{"compound": "HfSnO4", "space_group": "Cmmm, orthorhombic", "method": "PET-OMat-S (machine-learned potential)", "remark": "without LO-TO splitting", "highest zone-center phonon frequency [cm⁻¹]": 737}
{"compound": "YbMg2Sb2", "space_group": "P-3m1, trigonal", "system": "(0001) in-plane biaxial strain of +1.5%", "method": "r2SCAN meta-GGA", "remark": "without LO-TO splitting", "highest zone-center phonon frequency [cm⁻¹]": 234}
{"compound": "Cr3Si (trichromium silicide)", "space_group": "Fm-3m, cubic", "method": "DFT (PBEsol)", "remark": "without LO-TO splitting", "highest zone-center phonon frequency [cm⁻¹]": 391}
{"compound": "L12 Pd3Sn", "system": "-0.5% uniaxial deformation along [111]", "method": "MACE-MPA-0+D3(BJ) (machine-learned potential)", "remark": "without LO-TO splitting", "highest zone-center phonon frequency [cm⁻¹]": 212}